{"formula": "HfGeO4", "sg": "Cmmm, orthorhombic", "xc": "MS2", "directional harmonic mean hole mass ⟨1/mh*⟩⁻¹ [m_e]": 1.705}
{"formula": "ScInO3", "sg": "R32, rhombohedral", "case": "biaxial ε∥ = +1%, (0001) plane", "xc": "DFT (PBEsol)", "directional harmonic mean hole mass ⟨1/mh*⟩⁻¹ [m_e]": 1.480, "E(ε) − E(0) [meV per atom]": 2.396, "mean in-plane stress (negative in compression) [GPa]": 3.322}
{"formula": "ScGaAl4N6", "sg": "P3m1, trigonal", "xc": "DFT (PBE)", "directional harmonic mean hole mass ⟨1/mh*⟩⁻¹ [m_e]": 0.755}
{"formula": "HfGeSi2O8", "sg": "R3m", "xc": "DFT (PBE)", "directional harmonic mean hole mass ⟨1/mh*⟩⁻¹ [m_e]": 1.786}
{"formula": "Ca2H3PO6", "sg": "P-62m", "xc": "r2SCAN+D3(BJ)-ATM", "remark": "doubtful", "directional harmonic mean hole mass ⟨1/mh*⟩⁻¹ [m_e]": 1.704}
{"formula": "SnS", "sg": "Cmcm", "case": "on the lattice of SnSe", "measured": "unstrained SnS (orthorhombic, Pnma): hole mass 0.95 m_e (density-of-states)", "xc": "DFT-LDA", "directional harmonic mean hole mass ⟨1/mh*⟩⁻¹ [m_e]": 0.166}
{"formula": "Ba2ZrHfO6", "sg": "Fm-3m, cubic", "xc": "DFT (PBEsol)", "remark": "doubtful", "directional harmonic mean hole mass ⟨1/mh*⟩⁻¹ [m_e]": 1.202}
{"formula": "CdIn2S4", "sg": "Fd-3m", "measured": "hole mass 0.3 m_e", "xc": "DFT (PBEsol)", "directional harmonic mean hole mass ⟨1/mh*⟩⁻¹ [m_e]": 0.929}
{"formula": "K2PbSnI6", "sg": "P4/mmm, tetragonal", "xc": "DFT (PBE)", "directional harmonic mean hole mass ⟨1/mh*⟩⁻¹ [m_e]": 0.090}
{"formula": "SrCaTi2O6", "sg": "Fm-3m, cubic", "xc": "SCAN", "remark": "doubtful", "directional harmonic mean hole mass ⟨1/mh*⟩⁻¹ [m_e]": 1.156}
{"formula": "cubic InP", "sg": "F-43m, cubic", "measured": "hole mass 0.64 m_e (density-of-states)", "xc": "DFT (PBEsol)", "directional harmonic mean hole mass ⟨1/mh*⟩⁻¹ [m_e]": 0.111}
{"formula": "Mg5S3Se2", "sg": "R3m", "xc": "r2SCAN meta-GGA", "directional harmonic mean hole mass ⟨1/mh*⟩⁻¹ [m_e]": 0.794}
{"formula": "Sc2TaNbO8", "sg": "P1", "xc": "r2SCAN meta-GGA", "directional harmonic mean hole mass ⟨1/mh*⟩⁻¹ [m_e]": 2.538, "ΔE relative to the P2 ordered structure (75% unlike pairs) [meV per atom]": 37.91}
{"formula": "LaBiGa2O6", "sg": "P4/mmm, tetragonal", "case": "under 9 GPa", "xc": "DFT (PBE)", "remark": "doubtful", "directional harmonic mean hole mass ⟨1/mh*⟩⁻¹ [m_e]": 1.264}
{"formula": "ordered In1.5Ga0.5S3", "sg": "R3, rhombohedral", "case": "biaxial ε∥ = -3%, (0001) plane", "xc": "PBEsol+D3(BJ)", "directional harmonic mean hole mass ⟨1/mh*⟩⁻¹ [m_e]": 0.572}
{"formula": "HfZrGe2O8", "sg": "I-4, tetragonal", "case": "biaxial ε∥ = +1%, (100) plane", "xc": "DFT (PBE)", "remark": "doubtful", "directional harmonic mean hole mass ⟨1/mh*⟩⁻¹ [m_e]": 1.419}